Simulation summary

Q: What does DFT (r2SCAN) give for AgGeP2 (I-42d)?
A: The cell volume per atom is 21 Å^3/atom.